Q: What does a learned potential give for amorphous Ge16As6Se69.4Te8.6?
A: The ρ is 4.187 g/cm^3, the atomic density is 30.79 atoms/nm³ and the ⟨r⟩ is 2.387.

Task: estimate the r2SCAN+rVV10 result for In–Sn–Zn–Ge–O glass (23.9 at.% In, 6.7 at.% Sn, 5.5 at.% Zn, 3.1 at.% Ge and 60.9 at.% O) (remark: a learned potential made the glass).
Answer: ρ 6.534 g/cm^3, E 98.8 GPa, mean number of nearest neighbours around a cation 5.44, mean bond length ⟨d⟩ 2.107 angstrom and formation energy per atom -1.75 eV per atom

Q: What does r2SCAN+rVV10 give for amorphous Si63Zn25Al12 oxide (remark: a learned potential made the glass)?
A: The ρ is 2.865 g/cm^3, the E is 66.5 GPa, the mean number of nearest neighbours around a cation is 4.03, the mean bond length ⟨d⟩ is 1.733 angstrom and the formation energy per atom is -2.71 eV per atom.

Q: What does r2SCAN+rVV10 give for amorphous In59Zn21Si20 oxide (remark: a learned potential made the glass)?
A: The ρ is 5.786 g/cm^3, the E is 95.2 GPa, the mean number of nearest neighbours around a cation is 4.98, the mean bond length ⟨d⟩ is 2.042 angstrom and the formation energy per atom is -2.02 eV per atom.

Task: estimate the r2SCAN+rVV10 result for amorphous Si73P27 oxide (remark: a learned potential made the glass).
Answer: ρ 2.322 g/cm^3, E 61.9 GPa, mean number of nearest neighbours around a cation 4.04, mean bond length ⟨d⟩ 1.602 angstrom and formation energy per atom -2.75 eV per atom

Q: What does r2SCAN+rVV10 give for Al–Nb–O glass (17.8 at.% Al, 15.8 at.% Nb and 66.3 at.% O) (remark: a learned potential made the glass)?
A: The ρ is 4.047 g/cm^3, the E is 107 GPa, the mean number of nearest neighbours around a cation is 5.01, the mean bond length ⟨d⟩ is 1.884 angstrom and the formation energy per atom is -3.02 eV per atom.

Task: estimate the r2SCAN+rVV10 result for Hf–Al–Zr–Si–O glass (20.5 at.% Hf, 5.5 at.% Al, 5.5 at.% Zr, 2.7 at.% Si and 65.8 at.% O) (remark: a learned potential made the glass).
Answer: ρ 7.517 g/cm^3, E 147 GPa, mean number of nearest neighbours around a cation 6.02, mean bond length ⟨d⟩ 2.055 angstrom and formation energy per atom -3.58 eV per atom

Task: estimate the r2SCAN+rVV10 result for amorphous Si53B47 oxynitride with 25% N (remark: a learned potential made the glass).
Answer: ρ 2.215 g/cm^3, E 75.8 GPa, mean number of nearest neighbours around a cation 3.48, mean bond length ⟨d⟩ 1.552 angstrom and formation energy per atom -2.25 eV per atom

Task: estimate the r2SCAN+rVV10 result for Si–Zr–Y–O–N glass (16 at.% Si, 12.8 at.% Zr, 11.2 at.% Y, 30.6 at.% O and 29.4 at.% N) (remark: a learned potential made the glass).
Answer: ρ 4.490 g/cm^3, E 130 GPa, mean number of nearest neighbours around a cation 5.24, mean bond length ⟨d⟩ 2.087 angstrom and formation energy per atom -2.48 eV per atom

Q: What does r2SCAN+rVV10 give for Al–Si–Ca–O glass (20 at.% Al, 11.4 at.% Si, 7.9 at.% Ca and 60.7 at.% O) (remark: a learned potential made the glass)?
A: The ρ is 2.808 g/cm^3, the E is 92.6 GPa, the mean number of nearest neighbours around a cation is 4.56, the mean bond length ⟨d⟩ is 1.919 angstrom and the formation energy per atom is -3.19 eV per atom.

Q: What does r2SCAN+rVV10 give for amorphous Al37Si33B30 oxynitride with 24% N (remark: a learned potential made the glass)?
A: The ρ is 2.604 g/cm^3, the E is 114 GPa, the mean number of nearest neighbours around a cation is 3.83, the mean bond length ⟨d⟩ is 1.665 angstrom and the formation energy per atom is -2.42 eV per atom.

Q: What does r2SCAN+rVV10 give for GeSiSbTe glass (atomic ratio Ge:Si:Sb:Te = 28:35:7:30) (remark: a learned potential made the glass)?
A: The ρ is 4.621 g/cm^3, the E is 47.5 GPa, the ⟨CN⟩ is 3.34, the mean bond length ⟨d⟩ is 2.523 angstrom and the formation energy per atom is 0.116 eV per atom.

Task: estimate the r2SCAN meta-GGA result for CoB glass (atomic ratio Co:B = 74:26) (remark: a learned potential made the glass).
Answer: ρ 8.209 g/cm^3, ⟨CN⟩ 12.1, mean bond length ⟨d⟩ 2.367 angstrom and formation energy per atom 0.00613 eV per atom

Task: estimate the r2SCAN+rVV10 result for Al–Hf–Y–O glass (28.1 at.% Al, 7.7 at.% Hf, 2.7 at.% Y and 61.5 at.% O) (remark: a learned potential made the glass).
Answer: ρ 4.872 g/cm^3, E 153 GPa, mean number of nearest neighbours around a cation 5.05, mean bond length ⟨d⟩ 1.927 angstrom and formation energy per atom -3.38 eV per atom

Q: What does r2SCAN meta-GGA give for Cu3N2 glass (remark: a learned potential made the glass)?
A: The ρ is 5.719 g/cm^3, the ⟨CN⟩ is 7.64, the mean bond length ⟨d⟩ is 2.392 angstrom and the formation energy per atom is 0.651 eV per atom.

Task: estimate the r2SCAN+rVV10 result for amorphous Zn49Zr28Ga16Sn7 oxide (remark: a learned potential made the glass).
Answer: ρ 5.596 g/cm^3, E 112 GPa, mean number of nearest neighbours around a cation 5.01, mean bond length ⟨d⟩ 2.028 angstrom and formation energy per atom -2.36 eV per atom

Task: estimate the r2SCAN+rVV10 result for Zr–Hf–Pb–O glass (17.2 at.% Zr, 9.9 at.% Hf, 9.5 at.% Pb and 63.5 at.% O) (remark: a learned potential made the glass).
Answer: ρ 7.276 g/cm^3, E 88.4 GPa, mean number of nearest neighbours around a cation 5.98, mean bond length ⟨d⟩ 2.194 angstrom and formation energy per atom -3.20 eV per atom

Q: What does r2SCAN+rVV10 give for Al–Ta–Nb–O glass (18.2 at.% Al, 10.1 at.% Ta, 5.4 at.% Nb and 66.2 at.% O) (remark: a learned potential made the glass)?
A: The ρ is 5.104 g/cm^3, the E is 107 GPa, the mean number of nearest neighbours around a cation is 5.00, the mean bond length ⟨d⟩ is 1.886 angstrom and the formation energy per atom is -3.07 eV per atom.

Q: What does r2SCAN+rVV10 give for amorphous Ge11Ag6Te60Se23 (remark: a learned potential made the glass)?
A: The ρ is 5.592 g/cm^3, the E is 20.7 GPa, the ⟨CN⟩ is 2.67, the mean bond length ⟨d⟩ is 2.703 angstrom and the formation energy per atom is 0.0439 eV per atom.

Q: What does r2SCAN+rVV10 give for Al–La–Hf–O glass (14.1 at.% Al, 14.1 at.% La, 9.9 at.% Hf and 62 at.% O) (remark: a learned potential made the glass)?
A: The ρ is 6.183 g/cm^3, the E is 109 GPa, the mean number of nearest neighbours around a cation is 5.80, the mean bond length ⟨d⟩ is 2.192 angstrom and the formation energy per atom is -3.58 eV per atom.

Task: estimate the r2SCAN+rVV10 result for Ta–Ti–Hf–O glass (15.1 at.% Ta, 9.6 at.% Ti, 6.2 at.% Hf and 69.2 at.% O) (remark: a learned potential made the glass).
Answer: ρ 7.050 g/cm^3, E 119 GPa, mean number of nearest neighbours around a cation 5.75, mean bond length ⟨d⟩ 1.988 angstrom and formation energy per atom -3.23 eV per atom

Q: What does r2SCAN+rVV10 give for Si–Y–Al–O–N glass (32.4 at.% Si, 3.4 at.% Y, 2.3 at.% Al, 39 at.% O and 22.9 at.% N) (remark: a learned potential made the glass)?
A: The ρ is 2.889 g/cm^3, the E is 134 GPa, the mean number of nearest neighbours around a cation is 4.19, the mean bond length ⟨d⟩ is 1.773 angstrom and the formation energy per atom is -2.25 eV per atom.

Q: What does r2SCAN+rVV10 give for Ta–Si–O glass (18.7 at.% Ta, 11.5 at.% Si and 69.8 at.% O) (remark: a learned potential made the glass)?
A: The ρ is 5.606 g/cm^3, the E is 76.4 GPa, the mean number of nearest neighbours around a cation is 4.89, the mean bond length ⟨d⟩ is 1.837 angstrom and the formation energy per atom is -2.99 eV per atom.

Task: estimate the r2SCAN+rVV10 result for GeSbS glass (atomic ratio Ge:Sb:S = 38:19:43) (remark: a learned potential made the glass).
Answer: ρ 4.231 g/cm^3, E 34.0 GPa, ⟨CN⟩ 2.96, mean bond length ⟨d⟩ 2.461 angstrom and formation energy per atom -0.113 eV per atom